Compound, Space group, Case, Method, Remark, Result
wurtzite AlN, -, "Mn_Al, -1 charge state, S = 5/2, near-C3v symmetry", HSE06 hybrid DFT, -, net spin on all the Al atoms 0.13 electrons; net spin on all the Mn atoms 4.53 electrons; net spin on all the N atoms 0.34 electrons
Ag, Fm-3m, "free-standing 0.71 nm thick (111) film, 3 atomic layers, with 6.9 O atoms/nm² adsorbed in an ordered layer on the top face, 300 K, current along [1-21]", PBEsol on rescaled r2SCAN geometries, not checked against measurements, ballistic conductance per width (Fermi level shifted by -0.2 eV) 5.06 G₀/nm; ballistic conductance per width (Fermi level shifted by -0.1 eV) 5.48 G₀/nm; ballistic conductance per width (Fermi level shifted by +0.1 eV) 5.61 G₀/nm; ballistic conductance per width (Fermi level shifted by +0.2 eV) 5.74 G₀/nm
excess bromine atom in a-TiSi, -, "avg. over cells, w/o ZPE", PBEsol on rescaled r2SCAN geometries, "not checked against measurements; a saddle's energy may be too low, if the glass itself settled; an unconverged hop may be higher; the chain of hops may not join up in DFT; for H in metallic glasses such barriers are mostly above the measured ones; a learned potential made the glass", "activation energy of permeation (per atom, from Br2 gas) 3.10 eV"
hafnium at the coincidence-lattice interface of molybdenum (110) with the aluminum-terminated (0001) face of α-phase Al₂O₃, -, "solute coverage 1 atom per 0.77 nm², 11:4 coincidence cell, 7.1° rotation, Al₂O₃ strained 2.4% and -3.9%", RPBE, "the same calculation in r2SCAN missed its lab check; an idealized interface, with no sites tried inside the Al2O3; the cell's two interfaces act on each other across the thin layer", Rice-Wang change in the work of separation per solute atom (negative if embrittling) (solute on the Mo fracture surface) 1.12 eV
H-covered 4H-SiC(0001̄) face (H:C = 1:1 in the top layer) after 12.2 H per nm² are replaced by I, -, cell area 0.98 nm², r2SCAN+rVV10, "a rebuilt layer, which a real surface needn't reach; from a provisional projection; on the hexagonally stacked one of this polytype's two terraces", mean I-Si ICOHP (added I bonded to 1 Si) -5.73 eV; mean I-Si bond order ICOBI (added I bonded to 1 Si) 0.95
AuAl2, Fm-3m, "S trapped at a vacancy of Au, S next to 8 Al, including the vacancy's formation, S taken from S2 gas, removed Au referred to the pure element", PBEsol on rescaled r2SCAN geometries, not checked against measurements, solution energy (without zero-point energy) 0.63 eV; solution energy (with zero-point energy from r2SCAN) 0.62 eV
transition state of the gas-phase protolysis MoH2(EtCp)2 + HCl → MoH2(EtCp)Cl + EtCpH, -, singlet path; EtCpH: 1-ethylcyclopentadiene, ωB97X-D3(BJ), -, H-C distance (forming bond) 1.15 Å; H-C Mayer bond order (forming bond) 0.79
bare α-Al2O3(1-102), -, "surface O atom (bonded to H and 3 Al; donating an H bond to F; 0.2 Å above the adsorbate-free surface's top heavy atom) beside reacted HF (split into F (on Al) and H (on O)), coverage 0.82 per nm²", r2SCAN+rVV10, other products may be lower, bond length O-H 0.99 Å; shortest bond length O-Al 1.87 Å; longest bond length O-Al 2.20 Å; hydrogen-bond length from H to its acceptor (donated to F) 1.75 Å
"amorphous mixed oxide of indium, gallium and zinc in the atomic proportions 1:2:1", -, "O atom (bonded to 2 Ga and 1 Zn; 2.74 Å from the defect) at an O vacancy holding one H (charge -1; as H on metal; the missing O was bonded to 1 In and 2 Zn; nearest metals Zn at 1.7 Å, Zn at 1.9 Å, In at 2.3 Å, Ga at 3.3 Å and Ga at 3.7 Å)", HSE06 on r2SCAN geometries, "such values missed their lab check; a learned potential made the glass; metals trap two of the electrons, and in HSE06 such forms are almost never as stable as charge +1", quadrupole coupling C_Q of ¹⁷O 4.15 MHz
hexagonal MoP, "P6̄m2, hexagonal", "tin diffusing by the vacancy mechanism, Mo-site substitutional–vacancy pair, vacancy also on the Mo site", RPBE on r2SCAN geometries, not checked against measurements; a structure wasn't relaxed in its final electronic state, solute-vacancy binding energy (positive if they attract) 0.50 eV
an extra Mg atom in amorphous Si4O5N2, -, "charge +2, Fermi level at mid-gap, mean over cells' lowest sites", PBEsol on r2SCAN geometries, not checked against measurements; a learned potential made the glass, solution energy (against bulk Mg) 0.36 eV; solution energy (against a free Mg atom) -1.36 eV
orthorhombic Ta₃B₄, "Immm, orthorhombic", -, HSE06 hybrid DFT, not checked against measurements, "product ρλ of resistivity and mean free path (constant mean free path, along a) 8.91 ×10⁻¹⁶ Ω m²; product ρλ of resistivity and mean free path (constant mean free path, along b) 11.3 ×10⁻¹⁶ Ω m²; product ρλ of resistivity and mean free path (constant mean free path, along c) 13.0 ×10⁻¹⁶ Ω m²; product ρλ of resistivity and mean free path (constant mean free path, averaged over directions) 10.8 ×10⁻¹⁶ Ω m²"
amorphous Nb₂O₅ network, -, "reaction Nb-O + H2S → Nb-SH + H-O of one molecule with one Nb-O bond, one typical bond, r = 1.94 Å, θ(Nb–O–Nb) = 166°, nearest neighbors of attacked Nb: 7 O, of leaving O: 2 Nb", r2SCAN+rVV10, a learned potential made the glass; other bonds change too; the attacked bond doesn't fully break, zero-point correction to the transition-state energy (relative to the free gas and the empty glass) 0.04 eV; zero-point correction to the reaction energy (from the free gas and the empty glass) 0.18 eV
a-GaZnO (Ga:Zn = 1:2), -, "O atom (bonded to 1 Ga and 3 Zn; 3.45 Å from the defect) at interstitial H (charge -1; as H on metal; nearest metals Zn at 1.6 Å, Zn at 1.6 Å, Ga at 3.0 Å, Zn at 3.5 Å and Zn at 3.6 Å)", LAK on r2SCAN geometries, such values missed their lab check; a learned potential made the glass; usually not the lowest form at this charge; includes a lasting rearrangement of the glass, quadrupole coupling C_Q of ¹⁷O -2.35 MHz
a-InZnO (In:Zn = 2:1), -, "O atom (neighbours Zn at 2.06 Å (which has 4 O), In at 2.12 Å (5 O), In at 2.16 Å (5 O), In at 2.52 Å (6 O); 1.9 Å from the defect) at an O vacancy (charge +2; the missing O was bonded to 3 In; nearest metals In at 1.9 Å, In at 2.2 Å, In at 2.5 Å, In at 3.0 Å and In at 3.2 Å)", HSE06 ΔSCF on r2SCAN geometries, "not checked against measurements; a learned potential made the glass; without the cell's charged background, about 0.2 eV higher per unit of positive charge", core-level O 1s binding-energy shift (relative to its element's mean in the defect-free film) 0.16 eV
adsorbed TiF₄ on Al-terminated Al₃Ti(110) carrying 15.0 pre-adsorbed F per nm², -, A = 1.4 nm², rev-vdW-DF2, this method missed its lab check on clean surfaces; the surface itself rearranges; an adsorbed state may be short-lived; the layer has a lower arrangement that the search missed; may include a further rebuilding of the surface, adsorption energy (negative if bound) -0.32 eV
adsorbed Al(CH₃CH(CH₂)CH₃)3 on the aluminum-terminated (100) surface of NiAl, -, -, rev-vdW-DF2, "this method missed its lab check; some starts fell apart, so it may be short-lived", "adsorption energy (negative if bound) -1.78 eV; formation energy (against Al(s), CH4(g) and H2(g)) 6.02 eV"
Si(111) with a full monolayer of atomic H in atop positions, -, "ordered monolayer of the alkene C8H7F9 (Si-H* + R-CH=CH2 → Si-CH2CH2R*, R = 1H,1H,2H,2H-perfluorohexyl), 2.61 × 10¹⁴ molecules/cm², 1 per cell", optB88-vdW on rev-vdW-DF2 geometries, not checked against measurements, "reaction energy per molecule (from the uncoated surface and the gas, negative if favourable) -2.07 eV"
gas-phase dissociation Sc(OEt)3⁻ → Sc(OEt)2⁻ + OEt, -, -, ωB97M-V//ωB97X-D3(BJ), not checked against measurements; a structure keeps a stray imaginary mode, dissociation energy at 0 K 4.32 eV
"hydroxylated monoclinic HfO2(-111), with 2.3 terminal OH and 2.3 bridging OH per nm²", -, "reaction O-H* + O-SiH(NMe2)2* → (O)2SiH(NMe2)* + HNMe2 (later ligand exchange; following O-H* + SiH(NMe2)3 → O-SiH(NMe2)2* + HNMe2; the grafted Si is bonded to one O of the surface), 1.31 nm² cell", RPBE//r2SCAN+rVV10, not checked against measurements, "reaction energy (to the separated products, at the best site found) -0.54 eV"
Si diffusion along the coincidence interface of Ir(111) with Si-terminated 3C-SiC(111), -, "4:3 coincidence cell, rotation angle 30°, SiC strained by 1.9% and 1.9%", RPBE, the same calculation in r2SCAN missed its lab check; an idealized interface, migration barrier of the pair of substitutional Si and a vacancy on Ir sites (along [-101]) 1.91 eV; migration barrier of the pair of substitutional Si and a vacancy on Ir sites (along [1-21]) 1.91 eV; migration barrier of the Si interstitial or interstitialcy (along [-101]) 1.46 eV; migration barrier of the Si interstitial or interstitialcy (along [1-21]) 1.46 eV
ordered Hf₀.₅Zr₀.₅O₂, "Pc, monoclinic", "(V_O–Mg_Hf) defect complex, polar orthorhombic phase, Hf and Zr in alternate (001) planes, charge +1, spin 1/2, on the O site with 2 Hf and 1 Zr at a mean 2.11 Å, about C1 symmetry, nucleus: O with 2 Zr at 2.15 to 2.26 Å and 1 Mg at 2.21 Å, with the most spin", HSE06 hybrid DFT, this charge is never the stable one, net p spin on the atom (in its PAW sphere) 0.671 electrons
wurtzite-phase Al₀.₆₇Sc₀.₃₃N (0001) layer between two grounded Ti-terminated TiN (111) contacts, -, "8 cation planes thick, ordered alloy with zigzag chains of the rarer cation, rock-salt TiN strained to fit the film, abrupt single-domain model, with Sc in place of all the outermost cations at its top interface, polarized toward the top interface, at the interface that the polarization points away from", r2SCAN+rVV10, not checked against measurements; the electrode is strained by up to 5.6%, areal density of contacts from the film's Sc to the electrode's Ti 14.5 per nm²; shortest length of contacts from the film's Sc to the electrode's Ti 2.69 Å; mean length of contacts from the film's Sc to the electrode's Ti 3.18 Å
"SiO₂ (amorphous, surface OH: 4.1 nm⁻²)", -, "band of the O-H stretch of hydrogen-bonded OH bonded to Si (the lower in wavenumber of 2 such; one mode per cell) at the reacting site before the step O-H* + O-MoCl4* → (O)2MoCl3* + HCl (earlier: MoCl5 binds at O-H and loses Cl as HCl), simulation cell of 1.5 nm²", r2SCAN+rVV10, "not checked against measurements; one small patch, and a learned potential made the glass", "infrared intensity (per cell, field normal to the surface) 120 km/mol"
wurtzite GaN, P63mc, "Sc on Ga's site next to interstitial N, net spin 2 μB at charge +1 and 1 μB at charge 0", r2SCAN meta-GGA, "such barriers missed their lab check, and real ones can be far lower", Marcus capture barrier (electron capture at charge +1) 0.07 eV; Marcus capture barrier (hole capture at charge 0) 0.00 eV
interstitial Be in organosilicate glass (SiCOH) with CH₂ making up a quarter of the inter-silicon bridges, -, averaged over cells with only the lowest-energy site of each counted, PBEsol on r2SCAN geometries, not checked against measurements; the glass is a bond-switching model, transition level above valence band (+2/0) 2.00 eV
polar orthorhombic (Pca21) HfO2 with Si on 6.25% of the cation sites and Ti on 6.25% of the cation sites, -, "stress-free, one quasi-random Hf28Si2Ti2O64 cell, single domain, axis 1 the long one and 3 along the polarization as counted from fluorite", r2SCAN meta-GGA, not checked against measurements; the polar phase is strongly distorted, elastic constant C11 200 GPa; elastic constant C22 392 GPa; elastic constant C33 343 GPa; elastic constant C23 145 GPa; elastic constant C13 31 GPa; elastic constant C12 120 GPa
AlH(CH₃)₂* dissociation into Al(CH₃)₂* and H* on Al-terminated Al₃Ta(110) with 5.7 preadsorbed I atoms per nm², -, A = 1.4 nm², r2SCAN+rVV10//rev-vdW-DF2, the same calculation in rev-vdW-DF2 missed its lab check on clean surfaces' barriers; it binds differently on the clean surface, "energy of the transition state less that on the clean surface, both relative to the gas 0.24 eV"
regular Si–Si linkage near the (001) Si/SiO₂ interface (model #2), -, "1.9 Å into the Si from interface 1, total charge 0, reaction: Si-Si + HCl → Si-Cl + H-Si", r2SCAN meta-GGA, one path at one site in one model; not checked against measurements, forward barrier 0.80 eV; reverse barrier 1.36 eV; reaction energy (final less initial state) -0.56 eV
gas-phase ligand exchange BBr3 + Al(N(CH3)2)3 → BBr2N(CH3)2 + Al(N(CH3)2)2Br, -, -, transition-state theory with Eckart tunneling on ωB97M-V//ωB97X-D3(BJ), "not checked against measurements; in ωB97M-V at 300 °C it's limited by collisions, so only an upper bound; overstated, as the saddle lies below the reactants; the pair may be trapped as a complex", "log10 of the reaction probability per collision (100 °C, high-pressure limit) 0.0; log10 of the reaction probability per collision (200 °C, high-pressure limit) 0.0; log10 of the reaction probability per collision (300 °C, high-pressure limit) 0.0; log10 of the reaction probability per collision (400 °C, high-pressure limit) 0.0"
"amorphous mixed oxide of indium, gallium and zinc in the atomic proportions 2:3:1", -, "O atom (bonded to 1 In, 1 Ga and 2 Zn at 1.89 to 2.38 Å), quenched, defect-free, sample ID 5", r2SCAN with semicore states, such values missed their lab check; a learned potential made the glass, quadrupole coupling C_Q of ¹⁷O 2.57 MHz
diamond (111) face with all top-layer carbon atoms singly terminated by hydrogen, -, "band of the rock of CH3 bonded to N (mixed with the antisymmetric N-C stretch of CH3 bonded to N; the 3rd highest in wavenumber of 4 such; 6 modes per cell) at the reacting site after the step C-H* + Hf(NMe2)4 → C-Hf(NMe2)3* + HNMe2, simulation cell of 0.9 nm²", DFT (PBEsol), not checked against measurements; the product may have lower forms, "infrared intensity (per cell, field normal to the surface) 0.4 km/mol"